Simulation summary

N12 predicts that rhombohedral Ba4HfO12RuSn2 in R-3m (remark: doubtful: it includes the strain energy of another functional's geometry) has an energy of mixing ΔE_mix (reference states: Ba4HfRu3O12 and Ba4HfSn3O12, both in space group R-3m) of 9.200 meV/atom.